Computed values

Calculations on the (100) surface of Ge9C [Imm2] (5.8 Å film) with DFT (PBEsol) yield a work function Φ of 4.7 eV.
With optB88-vdW, we obtain for the (010) Ba4Ag2N surface [#11] (slab thickness = 11.5 Å) (remark: doubtful: the cells may differ in a second way, such as a distortion that only some of them made, so their differences needn't come from the stated change) a work function Φ of 2.2 eV.
Calculations on the (001) Au3Ag2In2 surface [#2] (slab thickness = 19.8 Å) with DFT (PBEsol) yield a work function Φ of 4.1 eV.
Calculations on the (010) CoMnS3 surface [#11] (slab thickness = 9.8 Å) with DFT (PBEsol) (remark: doubtful) yield a work function Φ of 5.3 eV.
With DFT (PBEsol), we obtain for the (100) La3FeC3 surface [#63] (slab thickness = 8.6 Å) a work function Φ of 2.5 eV.
With SG4, we obtain for the (10-10) Y6GaSb2 surface [#189] (slab thickness = 7.1 Å) a work function Φ of 3.1 eV.
Calculations on the (110) AuCu4 surface [#87] (slab thickness = 8.3 Å) with HSE06 hybrid DFT yield a work function Φ of 4.2 eV.
Calculations on the (101) Hf2Ti4In2C surface [#139] (slab thickness = 4.9 Å) with HSE06 hybrid DFT yield a work function Φ of 3.8 eV.
Calculations on the (110) NbV5W4 surface [#123] (slab thickness = 8.6 Å) with BLYP yield a work function Φ of 3.9 eV.
With optB86b-vdW, we obtain for the (010) surface of NiCu2Al2 [Cm] (3.5 Å film) a work function Φ of 4.4 eV.
With optB88-vdW, we obtain for a 2D sheet of Ag2CrBr6 [#148] (1 layer thick) (remark: doubtful) a work function Φ of 6.3 eV.
Calculations on the (110) RuIr8 surface [#139] (slab thickness = 22.9 Å) with DFT (PBEsol) yield a work function Φ of 5.6 eV.
With optB88-vdW, we obtain for a sheet of TaSSe (remark: doubtful) a work function Φ of 6.0 eV.
Calculations on the (11-20) LaRu surface [#194] (slab thickness = 9.7 Å) with r2SCAN meta-GGA (remark: doubtful) yield a work function Φ of 2.7 eV.
With WC, we obtain for the (100) Ta3Al2 surface [#127] (slab thickness = 10.4 Å) a work function Φ of 4.4 eV.
With HSE06 hybrid DFT, we obtain for the (101) V8W surface [#139] (slab thickness = 5.7 Å) a work function Φ of 3.7 eV.